r2SCAN run on trigonal ZnHg2Mg3S6 (P3m1) finished: formation enthalpy = -1.1 eV per atom
SevenNet-0 (machine-learned potential) run on rhombohedral RhBaAs2 (R-3m) (remark: doubtful: it relaxed to a cell whose proportions differ from the given one's by over 8%) finished: formation enthalpy = -0.8 eV per atom
HSE06 run on InB3N2As2 (Amm2) (remark: doubtful: it relaxed to a cell whose proportions differ from the given one's by over 8%) finished: formation enthalpy = 0.3 eV per atom
N12 run on In2PBi (R3m) finished: formation enthalpy = 0.1 eV per atom
HSE06 run on triclinic AlGaIn2Sb3As (P1) finished: formation enthalpy = -0.3 eV per atom
PBEsol run on cubic NiMoTiHf (F-43m) finished: formation enthalpy = -0.2 eV per atom
HSE06 run on tetragonal IrTi2 (I4/mmm) finished: formation enthalpy = -0.9 eV per atom
r2SCAN+D3(BJ) run on trigonal CsGeSbBr6 (P312) finished: formation enthalpy = -1.1 eV per atom
PET-MAD-S 1.6 (machine-learned potential) run on orthorhombic Na3H2F (Immm) finished: formation enthalpy = -1.2 eV per atom
HSE06 run on orthorhombic La3PAs2 (Immm) finished: formation enthalpy = -1.8 eV per atom
SOGGA run on rhombohedral Cu4CaP2 (R-3m) finished: formation enthalpy = -0.5 eV per atom
r2SCAN+D4 run on Ba4SrTe5 (R-3m) (remark: doubtful: it includes the strain energy of another functional's geometry) finished: formation enthalpy = -2.1 eV per atom
LDA run on Mg6S5Se (C2/m) (remark: doubtful: it includes the strain energy of another functional's geometry) finished: formation enthalpy = -1.5 eV per atom
LDA run on hexagonal Zn4Rh2GeSi (P-6m2) (remark: doubtful: it includes the strain energy of another functional's geometry) finished: formation enthalpy = -0.4 eV per atom
LDA run on trigonal Ga3Tl3S3Te2Se (P31m) finished: formation enthalpy = -0.3 eV per atom
OFR2 run on triclinic MoTi5 (P-1) finished: formation enthalpy = 0.0 eV per atom